DFT results

| crystal | symmetry | theory | remark | formation energy referenced to the R-3m phases of Ca<sub>4</sub>As<sub>2</sub>BrI and Ca<sub>4</sub>As<sub>2</sub>ClI [meV/atom] |
|---|---|---|---|---|
| Ca<sub>8</sub>As<sub>4</sub>BrClI<sub>2</sub> | P2/m, #10 | PBE0-1/3 | doubtful: it includes the strain energy of another functional's geometry | 1.184 |